Computed values

Mg5YAg6 (P2/m) by r2SCAN+SOC -> formation energy from the elements -0.21 eV/atom